Computed values

Task: estimate the r²SCAN result for Ag<sub>2</sub>Zn<sub>2</sub>AlGaSe<sub>6</sub> (P1).
Answer: heat of formation -0.69 eV per atom

Q: What does TM give for P substituting for S (site 2 of 2) in Hf2TaS4Se2 (P-3m1) (1 in 16) (remark: doubtful: it includes the strain energy of another functional's geometry)?
A: The substitution energy E<sub>sub</sub> is 2.42 eV.

Task: estimate the GGA-PBEsol result for a La atom occupying a Sr lattice site (La<sub>Sr</sub>) in Sr<sub>3</sub>Rh<sub>2</sub>Zn (R-3c) (substituted fraction x = 1/12).
Answer: substitution energy E<sub>sub</sub> -0.79 eV

Q: What does r²SCAN give for Fe<sub>10</sub>B<sub>4</sub>GaGe (I422)?
A: The heat of formation is -0.16 eV per atom.

Q: What does WC give for Sc<sub>3</sub>Ti<sub>3</sub>FeBi<sub>2</sub> (P-62m)?
A: The net magnetization is 0.10 μB per atom.

Task: estimate the GGA-PBEsol result for the (110) surface of LiTl (Pm-3m) (16.9 Å film) (remark: doubtful).
Answer: γ<sub>surf</sub> 0.53 J m⁻²

Task: estimate the GGA-PBEsol result for YScAl<sub>4</sub>N<sub>6</sub> (Pm).
Answer: electron band mass 0.32 m₀

Q: What does HSE06 give for a neutral Sb vacancy in In5As3Sb2 (C2/m) (30-atom cell, from the pure elements) (remark: doubtful: it includes the strain energy of another functional's geometry)?
A: The formation enthalpy is -0.26 eV.

Task: estimate the WC result for Hf<sub>2</sub>Ta<sub>3</sub>VC<sub>6</sub> (P3m1).
Answer: near-Fermi-level density of states (DOS, window half-width ≈ 0.4 eV) 0.306 states/eV per atom

Task: estimate the r²SCAN+SOC result for the (010) facet of ZrTi<sub>3</sub>N<sub>2</sub> (Amm2) (film 10.4 angstroms in thickness).
Answer: near-Fermi-level density of states (DOS, window half-width ≈ 0.2 eV) 0.686 states/eV per atom

Q: What does r²SCAN give for Ag substituting for Cu in stannite Cu2CdGeSe4 (I-42m) (1 in 8)?
A: The a-axis lattice constant is 5.803 Å, the lattice constant c is 11.16 Å, the average distance from the dopant site to its 4 nearest neighbors is 2.600 Å and the volumetric strain based on volume per atom is 1.689 %.

Q: What does HSE06 give for a neutral missing O atom (v<sub>O</sub>) (site 1 of 2) in Li<sub>2</sub>PdTeO<sub>6</sub> (R3) (simulation box of 40 atoms)?
A: The calculated largest eigenvalue gap in the neighborhood of the Fermi level is 2.066 eV and the calculated electronic gap between occupied and empty levels is 2.066 eV.

Task: estimate the r²SCAN result for Hf<sub>3</sub>Zr<sub>4</sub>TiN<sub>8</sub> (Cm).
Answer: a-axis lattice constant 5.543 Å, lattice constant b 3.200 Å and lattice constant c 20.96 Å

In experiments on undoped Mg2SiO4 (forsterite, Pnma), the band gap is 7.8 eV.
Task: estimate the HSE06 result for Ir substituting for Mg (4-fold site) in Mg2SiO4 (Cmc21) (1 in 12).
Answer: calculated largest eigenvalue gap in the neighborhood of the Fermi level 3.243 eV, calculated electronic gap between occupied and empty levels 3.243 eV, total spin magnetic moment of the cell 1 μ_B and maximum site-projected spin moment 0.775 μ_B

Task: estimate the LDA result for a neutral Ga vacancy (site 2 of 2) in In5Ga3Te8 (I4/mmm) (32-atom cell, from the pure elements) (remark: doubtful: it includes the strain energy of another functional's geometry).
Answer: formation enthalpy 0.45 eV

Q: What does PET-MAD-S 1.6 (machine-learned potential) give for a Pb atom occupying a Sn lattice site (Pb<sub>Sn</sub>) in RaB<sub>2</sub>SnO<sub>6</sub> (R-3) (substituted fraction x = 1/7)?
A: The substitution energy E<sub>sub</sub> is 2.52 eV.